First-principles data

Task: estimate the transition-state theory on optB88-vdW//r2SCAN+rVV10 result for the reaction aniline → NHPh* + H* (by N-H scission, opening one of the surface's Si-O bonds) on Si-CH3-terminated amorphous SiO2 (4.1 groups per nm²) (1.45 nm² periodic slab, gas held at 10 Pa) (remark: r2SCAN+rVV10 missed its lab check on sticking probabilities; may include the release of crowding strain; one patch of a glass that a learned potential made; the saddle covers only part of the step; the slab may have a lower form).
Answer: Arrhenius activation energy of the reaction from the adsorbed state at 250 °C 1.28 eV, base-10 logarithm of the unimolecular rate constant from the adsorbed state in s⁻¹ at 250 °C -0.8, log10 kr (reverse reaction, kr in s⁻¹) at 250 °C 5.9 and log10 of forward reaction events per site per second at 250 °C, disregarding the reverse reaction -4.4